With HISS, we obtain for $\mathrm{Na_{Hf}}$ in baddeleyite-type HfO$_2$ (net spin moment: 2 μB for charge +1, 1 μB for charge 0) (remark: the same atoms are lower as another defect; the host also self-traps holes; such values missed their lab check) a vertical excitation energy from the VBM to the defect level, initial charge state +1 of 2.81 eV.